Calculations on the reaction SiN(CH3)2* + H* → HN(CH3)2* + Si* on Ni-terminated δ-Ni2Si(100) (axes b < a < c) with harmonic transition-state theory on optB88-vdW//rev-vdW-DF2 (remark: the same calculation in rev-vdW-DF2 missed its lab check on barriers; the surface itself rearranges) yield a log10 of the site-normalized backward rate constant in s⁻¹ at unit coverages, 300 °C of -2.4.

Calculations on the reaction Sc(CH3CH(CH2)CH3)Cp2* + H* → ScCp2* + CH3CH(CH3)CH3* on Al/Sc-terminated Al3Sc(111) with harmonic transition-state theory on optB88-vdW//rev-vdW-DF2 (remark: the same calculation in rev-vdW-DF2 missed its lab check on barriers) yield a log10 of the site-normalized backward rate constant in s⁻¹ at unit coverages, 300 °C of -2.0.

Calculations on the reaction Ru(C2H5)Cp(CO)* → Ru(C2H5)(Cp)* + CO* on Ru(10-11) with harmonic transition-state theory on RPBE//rev-vdW-DF2 (remark: the barrier may be far too high, as the path may not begin at the reactant's lowest pose; the path may not begin at the reactant's pose) yield a log10 of the site-normalized backward rate constant in s⁻¹ at unit coverages, 300 °C of 7.6.

With harmonic transition-state theory on optB88-vdW//rev-vdW-DF2, we obtain for H transfer from adsorbed Si2H6 to the surface, leaving adsorbed SiH3SiH2, on Si-terminated C54-TiSi2(111) already bearing 4.4 CH3CH(CH3)O per square nanometer (1.36 nm² cell) (remark: the same calculation in rev-vdW-DF2 missed its lab check on clean surfaces' barriers; the surface itself rearranges; the layer rearranges into a higher form than its reference, and a lower one may exist; an adsorbed state may be short-lived; the layer has a lower arrangement that the search missed; counts from the reactant's rearranged layer; the top may be too high, as its layer is in a higher form than the reactant's; the search may have missed a lower arrangement of the layer; the barrier may be far too high, as the top wasn't joined to the reactant; no saddle, as the path falls straight to the products; further bonds break past the saddle) a log10 of the site-normalized backward rate constant in s⁻¹ at unit coverages, 300 °C of 4.6.

Calculations on Al(C2H5)2* + TaBr5* → Al(C2H5)2Br* + TaBr4* on Al3Ta(110) (Al termination) with harmonic transition-state theory on optB88-vdW//rev-vdW-DF2 (remark: the same calculation in rev-vdW-DF2 missed its lab check on barriers) yield a log10 of the site-normalized backward rate constant in s⁻¹ at unit coverages, 300 °C of -0.8.

Calculations on SiH2Br2(ads) → SiH2Br(ads) + Br(ads) on hexagonal MoSi2(10-11) (Si termination) with harmonic transition-state theory on optB88-vdW//rev-vdW-DF2 (remark: the same calculation in rev-vdW-DF2 missed its lab check on barriers; the surface itself rearranges; the saddle is mainly another motion than the bond's breaking; further bonds break past the saddle) yield a log10 of the site-normalized backward rate constant in s⁻¹ at unit coverages, 300 °C of 2.6.

With harmonic transition-state theory on r²SCAN+rVV10//rev-vdW-DF2, we obtain for the dissociation of adsorbed MoO2I into adsorbed MoOI and O on Mo(110) (remark: the same calculation in rev-vdW-DF2 missed its lab check on barriers; the saddle has no imaginary mode on a rigid slab; an earlier saddle may be higher) a log10 of the site-normalized backward rate constant in s⁻¹ at unit coverages, 300 °C of 6.1.

Calculations on the reaction Cu(CH3NC(CH3)NCH2)* → Cu* + CH3NC(CH3)NCH2* on Al-terminated θ-CuAl2(001) with harmonic transition-state theory on RPBE//rev-vdW-DF2 (remark: the surface itself rearranges; no saddle, as the path falls straight to the products) yield a log10 of the site-normalized backward rate constant in s⁻¹ at unit coverages, 300 °C of 8.1.

Calculations on B2* dissociation into 2 B* on the Al/Ni-terminated NiAl(110) surface with harmonic transition-state theory on RPBE//rev-vdW-DF2 (remark: the saddle has no imaginary mode on a rigid slab; the surface itself rearranges) yield a log10 of the site-normalized backward rate constant in s⁻¹ at unit coverages, 300 °C of 5.1.

With harmonic transition-state theory on rev-vdW-DF2, we obtain for the reaction RhCp(CO)2* → Rh(cyclo[CCHCHCHCH])(CO)2* + H* on Rh(111) (remark: this method missed its lab check on barriers; a ligand is bound by another atom than usual; it probably has a faster way to split) a log10 of the site-normalized backward rate constant in s⁻¹ at unit coverages, 300 °C of 1.6.

With harmonic transition-state theory on rev-vdW-DF2, we obtain for dissociation of adsorbed Al(C2H5)2Br into Al(C2H5)2* and Br* on Al-terminated Al3Ti(110) (remark: this method missed its lab check on barriers; only an estimate, as no saddle converged; a reactant or product has no intact minimum) a log10 of the site-normalized backward rate constant in s⁻¹ at unit coverages, 300 °C of 12.0.

Calculations on the reaction Ta(HN(CH3)2)(N(CH3)2)3(NH2)* → Ta(N(CH3)2)3(NH2)* + HN(CH3)2* on N-terminated ε-TaN(10-11) with harmonic transition-state theory on RPBE//rev-vdW-DF2 (remark: only an estimate, as no saddle converged; a reactant or product has no intact minimum) yield a log10 of the site-normalized backward rate constant in s⁻¹ at unit coverages, 300 °C of -9.8.

With harmonic transition-state theory on RPBE//rev-vdW-DF2, we obtain for the reaction CH2NH2* → CH2* + NH2* on Si-terminated TaSi2(10-12) (remark: the surface itself rearranges) a log10 of the site-normalized backward rate constant in s⁻¹ at unit coverages, 300 °C of -2.5.

Calculations on the decomposition of adsorbed Mo(NH3)Br4 to adsorbed MoBr4 and NH3 over the Mo/N-terminated (001) surface of β-Mo2N with harmonic transition-state theory on r²SCAN+rVV10//rev-vdW-DF2 (remark: the same calculation in rev-vdW-DF2 missed its lab check on barriers; may include the slab's own magnetism; the program warned about an electronic state; no saddle was found on the path) yield a log10 of the site-normalized backward rate constant in s⁻¹ at unit coverages, 300 °C of 1.8.

Calculations on the reaction Ni(CH3CH(CH3)NCHCHNC(CH3)CH3)* → Ni* + CH3CH(CH3)NCHCHNC(CH3)CH3* on Ni/Si-terminated NiSi(111) with harmonic transition-state theory on RPBE//rev-vdW-DF2 (remark: the surface itself rearranges; the saddle has no imaginary mode on a rigid slab; the barrier may be far too high, as the path may not begin at the reactant's lowest pose) yield a log10 of the site-normalized backward rate constant in s⁻¹ at unit coverages, 300 °C of 5.1.

With harmonic transition-state theory on optB88-vdW//rev-vdW-DF2, we obtain for CNH2(a) → NH2(a) + C(a) on RuSi(110) (CsCl prototype, Ru/Si termination) (remark: the same calculation in rev-vdW-DF2 missed its lab check on barriers; the surface itself rearranges; a lower minimum than the products' lies just after the saddle) a log10 of the site-normalized backward rate constant in s⁻¹ at unit coverages, 300 °C of 5.7.

Calculations on the reaction AlI3* + CoCl2* → AlClI3* + CoCl* on Al/Co-terminated CoAl(110) with harmonic transition-state theory on RPBE//rev-vdW-DF2 (remark: the program warned about an electronic state; close to its periodic image, so may depend on the cell's size; only an estimate, as no saddle converged) yield a log10 of the site-normalized backward rate constant in s⁻¹ at unit coverages, 300 °C of 7.5.

Calculations on Ti(CH3)Cl2(ads) + AlH3Cl(ads) → TiH(CH3)Cl2(ads) + AlH2Cl(ads) on Al-terminated γ-TiAl(110) with harmonic transition-state theory on r²SCAN+rVV10//rev-vdW-DF2 (remark: the same calculation in rev-vdW-DF2 missed its lab check on barriers; a bond is so stretched that an adsorbate may be little more than its pieces; no saddle, as the path falls straight to the products; the slab's lower magnetic state isn't used) yield a log10 of the site-normalized backward rate constant in s⁻¹ at unit coverages, 300 °C of 10.8.